DFT results

Task: estimate the DFT (r2SCAN) result for a (100) slab of MnLiC [Pbcm].
Answer: E_vac − E_F 1.67 eV